PBEsol on HSE06 geometries gives Os<sub>i</sub> in silicon-I (charge +1, spin 1/2, about D2d symmetry, nucleus: Si with 4 Si at 2.35 to 2.36 Å, 4.5 Å from the atom with the most spin, mean of 8 alike) (remark: sensitive to the k-mesh; the isotropic part lacks core polarization) an isotropic part of the ²⁹Si hyperfine tensor of -5.58 MHz and an axial component b of the ²⁹Si hyperfine tensor (A∥ = a + 2b) of -0.45 MHz.